Calculated properties

[HSE06] C9H3BCl4F2N2 (P-1): calculated band gap = 2.00 eV
[r2SCAN] C2Hf3 (R-3m, no. 166): energy of formation = -0.90 eV/atom
[r²SCAN+rVV10] BiCuSbSr (P4/nmm, no. 129): interband ε2 (0.5 eV) = 55, interband ε2 (0.75 eV) = 23, interband ε2 (1 eV) = 9.4, interband ε2 (1.25 eV) = 3.4, interband ε2 (1.5 eV) = 1.9, interband ε2 (2 eV) = 3.6
[r2SCAN] NiRu5Sc6 (Immm, no. 71): volume = 16.2 Å³/atom
[r2SCAN] GePt6Y2 (P-3m1, no. 164): interband ε2 (0.5 eV) = 74, interband ε2 (0.75 eV) = 67, interband ε2 (1 eV) = 30, interband ε2 (1.25 eV) = 24, interband ε2 (1.5 eV) = 25, interband ε2 (2 eV) = 22
[r²SCAN+rVV10] H3O2 (C2/c, no. 15): hole mass (at 3° from c) = 3.5 m_e, hole mass (along b) = 24 m_e
[r²SCAN+U+rVV10] NaBiMnCl6 (P-31c): largest spin moment within a sphere = 4.50 μB
[r2SCAN] FeRhTi2 (Fm-3m, no. 225) (remark: metallic, and in good metals electrons carry most of the heat): bulk over shear modulus = 2.41, longitudinal sound speed = 5.94 km/s, transverse sound speed = 3.07 km/s, mean sound speed = 3.44 km/s, Debye temperature = 423 K, minimum lattice thermal conductivity = 1.1 W/(m K)
[r2SCAN] CHf4N (Imma, no. 74): volume = 15.9 Å³/atom
[r²SCAN+U] FeO8P2W (P21/m, no. 11): mean Bader basin volume (Fe) = 10.3 Å³, mean Bader basin volume (W) = 11.6 Å³, mean Bader basin volume (P) = 2.8 Å³, mean Bader basin volume (O) = 14.6 Å³
[r²SCAN+rVV10] PdSb2Y2 (P63mc, no. 186): reflectance (450 nm) = 42 %, reflectance (550 nm) = 44 %, reflectance (633 nm) = 49 %, reflectance (650 nm) = 49 %
[r²SCAN+U] RbLiUCl6 (P-31c): nearest neighbours (Li–Cl) = 2.61 Å, nearest neighbours (U–Cl) = 2.64 Å, nearest neighbours (Rb–Cl) = 3.30 Å